According to r2SCAN, the F_O defect in amorphous InGaZnO4 with a low mass density of 5.53 g cm⁻³ (O site initially coordinated by four In (2.13, 2.16, 2.22, 2.34 Å), Fermi level at the CBM, chemical potentials from ½F2 and ½O2) (remark: a learned potential made the glass; not checked against measurements; one site in one model) has an energy of formation for charge state +1 of -0.86 eV.
According to PBE0-D3(BJ)//ωB97X-D3(BJ), the gas-phase dissociation W(OMe)2 → W(OMe) + OCH3 (remark: not checked against measurements; a ground state's spin is unsure) has a ΔE_diss(0 K) of 5.05 eV.
According to transition-state theory on rev-vdW-DF2//r2SCAN+rVV10, the reaction O-H* + MoO2Cl2 → O-MoO2Cl* + HCl at a full inhibitor layer of 1,3-diisopropylimidazol-2-ylidene (bound by IiPr + H* → C9H17N2*; 0.7 per nm²) on a-SiO2 with a surface OH coverage of 4.1 per nm² (10 Pa gas pressure, 1.45 nm² cell) (remark: not checked against measurements; from a constrained structure, not a true saddle; one patch of a glass that a learned potential made; the slab has a lower form; with estimated vibrations) has an Arrhenius activation energy of the reaction from the adsorbed state at 400 °C of 0.85 eV, a lg(k/s⁻¹) for the reaction starting from the adsorbed state, 400 °C of 6.9 and a log10 of the reaction probability at 400 °C of -1.8.
According to r2SCAN+rVV10, a surface O atom (bonded to H and 2 Al, and to Hf of the adsorbate; donating 2 H bonds to O; level with the adsorbate-free surface's top heavy atom; O-Al 1.85 to 2.06 Å, O-adsorbate Hf 2.30 Å) beside the adsorbed product of the step O-HfCl3* + H2O → O-HfCl2(OH)* + HCl (earlier: HfCl4 binds at O-H and loses Cl as HCl) on surface-hydroxylated (0001) α-Al2O3 (areal density of bridging OH = 15.3 nm⁻²) (adsorption density 0.73 nm⁻²) (remark: the product may have lower forms) has a bond distance R(O–H) of 0.98 Å and a H-to-acceptor separation in the shortest hydrogen bond donated to oxygen of 2.04 Å.
According to r2SCAN+rVV10, the reaction BuSH → SBu* + H* (by S-H scission, with the H going to the surface's O; BuSH = butanethiol) on (2×1)-O/W(110) with 1/2 ML of O at 3-fold sites (simulation cell cross-section 1.13 nm²) has a transition-state Bader charge of the reacting W atom of 0.39 e, a transition-state Bader charge of the reacting O atom of -1.18 e, a transition-state Bader charge of the reacting S atom of -0.42 e and a transition-state Bader charge of the reacting H atom of 0.38 e.
At the B2GP-PLYP-D3(BJ)//ωB97X-D3(BJ) level, gaseous CF2BrI (name: bromodifluoroiodomethane) (remark: not checked against measurements) shows a vertical first electron affinity of 0.37 eV, an adiabatic EA of 1.53 eV and a vertical detachment energy of the anion of 2.72 eV.
According to HSE06 ΔSCF on r2SCAN+rVV10 geometries, a surface Hf atom (bonded to 6 O, and to F of the adsorbate; 3.0 Å below the adsorbate-free surface's top heavy atom) beside reacted HF (split into F (on Hf) and H (on O)) on amorphous HfO2 surface at a coverage of 6.7 OH per nm² (adsorption density 0.84 nm⁻²) (remark: its lab check passed, but had no case like this; one small patch, and a learned potential made the glass; other products may be lower; less sure for a transition metal in a compound) has a Hf 4f7/2 BE shift from the substrate signal of 0.64 eV.
According to RPBE on r2SCAN+rVV10 geometries, a shorted capacitor of tetragonal (P4mm) BaTiO3 (001) between Ru-ended RuAl(001) electrodes (16 cation planes thick, ending in TiO2 below and BaO above, CsCl-type RuAl strained to fit the film, abrupt single-domain model) (remark: not checked against measurements; the electrode is strained by up to 5.9%) has an energy difference between the two polarisation directions (upward minus downward) of 0.35 J m⁻².
At the HSE06 level, an oxygen–hydrogen defect pair (O(F)–H(i)) in CaF2 [Fm-3m, cubic] (lowest-energy configuration for each charge state) (remark: the pair may not be bound; not checked against measurements) shows a lowest (most negative or least positive) strain derivative of the formation energy among defect orientations, (001) biaxial tension, charge state +2, Fermi level at the valence band maximum of -157 meV/%, a (dE_f/dε_∥)_max over orientations, (001) biaxial strain, tension positive, q = +2, EF = E_VBM of -120 meV/%, a strain derivative of the defect formation energy for uniaxial stress along [110] (tensile strain positive), charge state +2, EF at the VBM, minimum over defect orientations of -58 meV/% and a strain coefficient of the formation energy (tension positive) for uniaxial loading along [110] with free lateral relaxation, most positive over orientations, charge +2, Fermi level at EV of -23 meV/%.
At the CCSD(T)//ωB97X-D3(BJ) level, the gas-phase dissociative ionization e⁻ + SiMe(NH2)2 → SiMe(NH2)⁺ + NH2 + 2 e⁻ (remark: not checked against measurements) shows a 0 K thermochemical threshold energy of 10.73 eV.
According to HSE06, ruthenium replacing tellurium (RuTe) in alpha-TeO2 [P41212, tetragonal] (remark: this charge state isn't settled) has a nearest-neighbor Ru-O distance (charge state 0) of 1.82 Å, a Ru displacement from the ideal lattice site, charge state 0 of 0.24 Å, a nearest-neighbor Ru-O distance (charge state -1) of 1.92 Å, a Ru displacement from the ideal lattice site, charge state -1 of 0.51 Å, a nearest-neighbor Ru-O distance (charge state -3) of 1.97 Å and a Ru displacement from the ideal lattice site, charge state -3 of 0.20 Å.
At the harmonic transition-state theory on rev-vdW-DF2 level, H loss from CH2N* to give HCN* and H* on the N-terminated (10-11) facet of epsilon-TaN (remark: this method missed its lab check on barriers) shows a decadic logarithm of the forward rate coefficient in s⁻¹ at 200 °C of 7.9, a decadic logarithm of the forward rate coefficient in s⁻¹ at 300 °C of 8.9, a decadic logarithm of the forward rate coefficient in s⁻¹ at 400 °C of 9.6 and a base-10 logarithm of the per-site reverse rate constant in s⁻¹ at 300 °C and unit coverages of 1.8.
At the rev-vdW-DF2 level, N2O on p(2×2)-O/Ru(0001), 0.25 ML O in hcp hollows (undissociated, 0.99 molecules/nm²) (remark: not checked against measurements; at best metastable, as a reacted form is lower in r2SCAN+rVV10) shows an adsorption energy E_ads (negative = exothermic) of -0.77 eV.
At the r2SCAN level, an In atom (neighbours O at 2.14, 2.17, 2.18, 2.19, 2.24 and 2.32 Å; nearest metal Ga at 3.10 Å; 4.77 Å from the defect) at an O vacancy holding one H (charge 0; as H on metal; the missing O was bonded to 2 In and 1 Ga; nearest metals Ga at 1.6 Å, In at 2.2 Å, In at 2.7 Å, Ga at 3.1 Å and Ga at 3.4 Å) in amorphous In-Ga-O with In:Ga = 1:2 (remark: a learned potential made the glass; this form is never the stable one in HSE06) shows an integrated s spin density within the atom's PAW sphere of 0.003 electrons, an α minus β p-electron population in the atom's PAW sphere of 0.002 electrons and an on-site d spin population (PAW sphere) of 0.001 electrons.
According to scalar-relativistic r2SCAN, a free pair of neutral rubidium and molybdenum atoms (lowest-lying electronic state obtained) has an energy of the next electron configuration found above the lowest at 1.2 Å separation of 0.17 eV, an energy of the next electron configuration found above the lowest at 1.3 Å separation of 0.52 eV, an energy of the next electron configuration found above the lowest at 1.4 Å separation of 0.56 eV, an energy of the next electron configuration found above the lowest at 1.5 Å separation of 0.22 eV, an energy of the next electron configuration found above the lowest at 1.6 Å separation of 0.04 eV and an energy of the next electron configuration found above the lowest at 1.8 Å separation of 0.25 eV.
According to PBEsol ΔSCF on r2SCAN+rVV10 geometries, an F atom (bonded to N of the surface) of reacted ClF3 (split into ClF2 (with no bond to the surface) and F (on N)) on β-Si3N4(0001) (6.0 NH2/nm², 6.0 NH/nm²) (adsorption density 0.67 nm⁻²) (remark: its lab check passed, but had no case like this; other products may be lower; less sure, as electrons probably drifted into a level that the hole pulls down) has a F 1s binding energy (referenced to the vacuum level of the adsorbate-free surface, calibrated to one measured line) of 690.60 eV.
According to harmonic transition-state theory on RPBE//rev-vdW-DF2, cyclo[CH2CH2CHCHCH2CHCHCH]* + O* → cyclo[CCH2CH2CHCHCH2CHCH]* + OH* on Rh(211) has a common logarithm of the rate constant of the forward reaction in s⁻¹ per site, at 200 °C and unit coverages of -0.1, a common logarithm of the rate constant of the forward reaction in s⁻¹ per site, at 300 °C and unit coverages of 2.2, a common logarithm of the rate constant of the forward reaction in s⁻¹ per site, at 400 °C and unit coverages of 3.8 and a base-10 logarithm of the per-site reverse rate constant in s⁻¹ at 300 °C and unit coverages of -1.0.
According to scalar-relativistic r2SCAN, a free pair of neutral manganese and iodine atoms (lowest electronic state found, unrestricted calculation) has a number of unpaired electrons (nα − nβ) at r = 0.3 Å of 0.00, a number of unpaired electrons (nα − nβ) at r = 0.35 Å of 2, a number of unpaired electrons (nα − nβ) at r = 0.4 Å of 2, a number of unpaired electrons (nα − nβ) at r = 0.45 Å of 2, a number of unpaired electrons (nα − nβ) at r = 0.5 Å of 2 and a number of unpaired electrons (nα − nβ) at r = 0.6 Å of 2.
At the harmonic transition-state theory on optB88-vdW//rev-vdW-DF2 level, the surface reaction MoBr(ads) + H(ads) → Mo(ads) + HBr(ads) on Mo(321) (remark: the same calculation in rev-vdW-DF2 missed its lab check on barriers; no saddle, and the path may rise further) shows a common logarithm of the rate constant of the forward reaction in s⁻¹ per site, at 200 °C and unit coverages of -15.3, a common logarithm of the rate constant of the forward reaction in s⁻¹ per site, at 300 °C and unit coverages of -10.1 and a common logarithm of the rate constant of the forward reaction in s⁻¹ per site, at 400 °C and unit coverages of -6.5.
According to RPBE//rev-vdW-DF2, CH3CH2CH2CH on CsCl-type RuSi(110) terminated by both Ru and Si (remark: the same calculation in rev-vdW-DF2 missed its lab check) has an energy of formation from CH4(g) and H2(g) of 4.34 eV.
At the B2GP-PLYP-D3(BJ)//ωB97X-D3(BJ) level, the gas-phase dissociative ionization e⁻ + Ir(Me-amd)(CO)2 → Ir(CO)2⁺ + Me-amd + 2 e⁻ (Me-amd: N,N'-dimethylacetamidinato) (remark: not checked against measurements; a ground state's spin is unsure) shows a 0 K thermochemical threshold energy of 13.20 eV.
At the HSE06 level, an oxygen–vacancy defect pair (OAs–VGa) in ZB GaAs (charge -1, spin 1/2, about Cs symmetry, nucleus: O with 3 Ga at 2.00 Å, part of the defect, 4.35 Å from the atom with the most spin) shows an isotropic part of the ¹⁷O hyperfine tensor of 0.02 MHz, a ¹⁷O dipolar hyperfine coupling T (A∥ = a_iso + 2T) of -0.25 MHz, a nuclear quadrupole coupling constant of ¹⁷O of 7.65 MHz, an asymmetry parameter of the electric-field-gradient (EFG) tensor of 0.04, an atomic spin population (Voronoi partitioning) of 0.002 electrons and a net p-electron spin within the atom's projector augmented-wave sphere of 0.001 electrons.
According to B3LYP-D4/C-PCM, the third intermediate in the aqueous cleavage of the Ge-N bond of Ge(OH)3-NHGe(OH)3 (a cluster model of the oxidised surface of a nitride of Ge) by OH⁻ (3 further explicit waters, etchant at 1 mol/L, associative path; at this point: adduct) has a distance between the central Ge and the leaving N of 2.246 Å.
At the r2SCAN ΔSCF level, an O atom (neighbours Ga at 1.85 Å (which has 4 O), Ga at 1.99 Å (5 O), In at 2.15 Å (6 O); 2.32 Å from the defect) at interstitial H (charge -1; as H on metal; nearest metals Ga at 1.6 Å, Ga at 2.0 Å, Ga at 2.4 Å, In at 3.1 Å and Ga at 3.2 Å) in amorphous In-Ga-O with In:Ga = 1:5 (remark: not checked against measurements; a learned potential made the glass; usually not the lowest form at this charge; without the cell's charged background, about 0.2 eV higher per unit of positive charge) shows a ΔEB(O 1s) with respect to the pristine-film O average of -1.20 eV.
According to HSE06-D3(BJ)//r2SCAN+rVV10, the reaction O-Hf(NMe2)3* + H2O → O-Hf(NMe2)2(OH)* + HNMe2 (co-reactant's ligand exchange; following O-H* + Hf(NMe2)4 → O-Hf(NMe2)3* + HNMe2; the grafted Hf is bonded to one O and two OH of the surface) on hydroxylated (0001) slab of hexagonal La2O3 bearing 10.0 OH per square nanometer of surface (periodic surface cell, 1.20 nm²) (remark: not checked against measurements) has an E_ads of the unreacted molecule (negative = bound) of -0.88 eV, an overall reaction energy, from separated reactants to separated products of -0.63 eV, an energy of reaction from isolated reactants to adsorbed products, before any product desorbs of -0.66 eV and a product desorption energy of 0.03 eV.
At the HSE06 level, a hydrogen–hydrogen defect pair (H(i)–H(i)) in 2H-AlN (charge -1, spin 1/2, about C3v symmetry, nucleus: Al with 4 N at 1.87 to 1.90 Å, 3.67 Å from the atom with the most spin, mean of 3 alike) (remark: this charge is never the stable one) shows a ²⁷Al nuclear quadrupole coupling constant (NQCC) of -1.31 MHz, an asymmetry parameter of the electric-field-gradient (EFG) tensor of 0.07, an atomic spin population (Voronoi partitioning) of 0.003 electrons and an integrated d spin density inside the atomic PAW sphere of 0.001 electrons.
According to binary-encounter-Bethe (BEB) theory on Hartree-Fock orbitals with an ωB97M-V threshold, gaseous Ti(SiH3)Cl3 (name: trichloro(silyl)titanium) (remark: not checked against measurements; Hartree-Fock's electronic state may differ from DFT's) has a total EI cross section (10 eV) of 0.0245 Å², a total EI cross section (12 eV) of 0.259 Å², a total EI cross section (15 eV) of 1.63 Å², a total EI cross section (20 eV) of 5.80 Å², a total EI cross section (30 eV) of 11.2 Å² and a total EI cross section (50 eV) of 15.4 Å².
At the LC-ωPBE level, a near-interfacial Si DB (back bonds to two Si and one O) in the HfO2/SiO2/Si(001) structure with a nitrided SiO2 layer (0.4 Å into the Si from interface 1, the upper (001) face of Si against SiO2, total charge 0, reaction: Si• + H2 → Si-H + H) (remark: one path at one site in one model; the released atom ends up bonded, not free; the same calculation in HSE06 missed its lab check) shows an energy of the initial state with respect to the neutral dangling bond plus free H2 of 0.10 eV, a transition-state energy relative to the isolated neutral dangling bond and gas-phase H2 of 0.92 eV and an energy of the separated products relative to the separated reactants of 0.78 eV.
At the RPBE//r2SCAN+rVV10 level, the removal of one surface atom as SiBr(g) on initially bare Si(100), with buckled dimers (p(2×2)), after adsorbing 6.8 Br per nm² (1.18 nm² cell) (remark: not checked against measurements; an upper bound) shows a removal energy of the most easily removed site found, with surface species providing any ligands of 4.84 eV.
At the PBEsol level, anatase TiO2 with 1 Al for Ti and 1 Ta for Ti in 8 formula units (lowest arrangement found, stress-free, space group P-42m, the ideal anatase cell's axes a ≤ b, single domain at 0 K and fixed strain) (remark: the same calculation in r2SCAN+rVV10 missed its lab check) shows an average static dielectric constant of 39.5, a static k-value in the a direction of 47.2, a static permittivity in the b direction of 47.2 and a static permittivity εc of 24.0.
At the rev-vdW-DF2 level, gaseous W(C8H10NO)2O2 (C8H10NO has SMILES CC(C)([O-])c1ccccn1) (from the crystal with space group Pbca, 8 formula units per primitive cell) shows a dipole moment μ of 10.18 D, an average W–O bond length of 1.855 Å and an average W–N bond length of 2.383 Å.
At the HSE06 on r2SCAN geometries level, an O atom (bonded to 1 Ga and 3 Zn; 2.92 Å from the defect) at interstitial H (charge -1; as a hydroxyl; nearest metals Zn at 2.3 Å, Zn at 2.4 Å, Ga at 2.6 Å, Ga at 2.6 Å and Ga at 2.9 Å) in amorphous Ga-Zn-O with Ga:Zn = 1:2 (remark: such values missed their lab check; a learned potential made the glass; metals trap two of the electrons, and in HSE06 such forms are almost never as stable as charge +1) shows an oxygen-17 quadrupolar coupling C_Q of -2.96 MHz.